Computed values

HISS run on interstitial oxygen in amorphous indium gallium zinc oxide (In:Ga:Zn = 1:3:2), at a site where it rests at charge 0 as a peroxide ion, with O bonded to Zn at 1.98 Å, Zn at 2.07 Å, and O bonded to Ga at 1.85 Å, Ga at 2.13 Å, Fermi level at the conduction band minimum, against ½O2 (remark: a learned potential made the glass; not checked against measurements, and a related check on crystals missed; a single hole may be bound too weakly; one site in one model; includes a lasting rearrangement of the glass) finished: defect formation energy E^f[X^q] for q = -1 = -0.33 eV
PBEsol ΔSCF on r²SCAN+rVV10 geometries run on bare RuAl(110), C atom (bonded to H, 2 C and Ru; one of 3 alike) of intact adsorbed (2,4-dimethylpentadienyl)(ethylcyclopentadienyl)ruthenium, coverage 1.00 per nm² (remark: not checked against measurements; partly dissociated, with a bond stretched by over 18%) finished: core-level C 1s binding-energy shift (relative to C bonded to H, 2 C and Ru in gaseous Ru(EtCp)(dmpd), 1.43, 1.43 and 2.20 Å from its heavy neighbours, after adding the adsorbate-free surface's work function) = -1.07 eV
DD-r²SCAN run on diamond-cubic Ge (space group Fd-3m), Os on Ge's site, net spin 0 μB at charge 0 and 1 μB at charge -1 (remark: one charge would lose its carrier to a band) finished: mass-weighted structural difference ΔQ = (Σ m_i ΔR_i²)^½ between charge states 0 and -1 = 2.24 amu^½ Å, maximum atomic displacement between charge states 0 and -1 = 0.09 Å
LDA on r²SCAN+rVV10 geometries run on unsupported (100) nanosheet comprising 8 cationic layers of t-HfO2 (P42/nmc), orientation given for a 3.6 × 3.6 × 5.2 Å bulk cell, each surface carrying 4 adsorbed H2O per 37 Å² (remark: the same calculation in r2SCAN+rVV10 missed its lab check; it may have no barrier to the lower form; rough, as the bare film leaves this phase; only metastable) finished: adsorption energy per H2O relative to the bare film (negative if favorable) = -1.399 eV